Computed values

1. PdNiAuZn (P42/mmc): DFT-PBEsol (remark: doubtful: the cells may differ in a second way, such as a distortion that only some of them made, so their differences needn't come from the stated change) density 12.94 g/cm³, mean distance to the nearest neighbour 2.653 Å
2. spinel CdCr2O4 (Fd-3m), spins alternating (001) planes: DFT-PBEsol density 5.917 g/cm³, mean distance to the nearest neighbour 2.014 Å; vs experiment: CdCr2O4 (spinel, Fd-3m): density 5.89 g/cm³ (X-ray density)
3. NiZnTe2 (R3m): DFT (LDA) density 6.567 g/cm³, mean distance to the nearest neighbour 2.466 Å, lattice constant a 4.067 Å, lattice constant c 20.09 Å, mean distance from the Ni site to its 4 nearest neighbours 2.441 Å
4. NbReS2Se2 (P3m1): r²SCAN+rVV10 density 6.945 g/cm³, mean distance to the nearest neighbour 2.471 Å, lattice constant a 3.359 Å, lattice constant c 12.26 Å, mean distance from the Nb site to its 6 nearest neighbours 2.526 Å
5. CdS (P63/mmc): rev-vdW-DF2 density 5.802 g/cm³, mean distance to the nearest neighbour 2.745 Å, lattice constant a 3.847 Å, lattice constant c 6.452 Å, mean distance from the Cd site to its 3 nearest neighbours 2.745 Å; vs experiment: CdS (hexagonal, P63mc): density 4819 kg/m³ (single crystal, 298 K)
6. Fe2Ni (I4/mmm), started as Fmmm: DFT-PBE density 8.193 g/cm³, mean distance to the nearest neighbour 2.502 Å, lattice constant a 2.502 Å, lattice constant c 11.03 Å, shortest distance from Ni to another atom 2.502 Å
7. AlB7P8 (Pmm2): r²SCAN+D3(BJ) density 2.126 g/cm³, mean distance to the nearest neighbour 1.880 Å, lattice constant a 3.271 Å, lattice constant b 14.54 Å, lattice constant c 5.753 Å, mean distance from the P site to its first shell of neighbours 1.884 Å
8. CoBi (P63/mmc): DFT-r2SCAN density 12.05 g/cm³, mean distance to the nearest neighbour 2.659 Å, lattice constant a 4.010 Å, lattice constant c 5.301 Å, mean distance from the Bi site to its 6 nearest neighbours 2.668 Å
9. Pb2BiTaO6 (P4/mmm): DFT-PBE density 9.509 g/cm³, mean distance to the nearest neighbour 2.242 Å, lattice constant a 4.278 Å, lattice constant c 8.590 Å, mean distance from the Pb site to its 12 nearest neighbours 3.035 Å
10. GaAl2As2Bi (P3m1): DFT-r2SCAN density 5.185 g/cm³, mean distance to the nearest neighbour 2.503 Å, lattice constant a 4.167 Å, lattice constant c 10.27 Å, mean distance from the Bi site to its 4 nearest neighbours 2.668 Å
11. Al2SeS (R3m): PBE+D3(BJ) density 2.983 g/cm³, mean distance to the nearest neighbour 2.385 Å, lattice constant a 3.641 Å, mean distance from the Al site to its 4 nearest neighbours 2.431 Å
12. Hf3NbN4 (Pm-3m): DFT-PBE density 12.41 g/cm³, mean distance to the nearest neighbour 2.254 Å, lattice constant a 4.507 Å, mean distance from the Hf site to its 6 nearest neighbours 2.254 Å